{"compound": "amorphous InGaZnO4 (cooled at 3 K/ps)", "system": "Ga atom (bonded to 4 O at 1.83 to 1.92 Å), defect-free, quenched sample 7", "method": "r2SCAN with semicore states", "remark": "such values missed their lab check; a learned potential made the glass", "⁷¹Ga quadrupole coupling C_Q (eQV_zz/h) [MHz]": 23.0}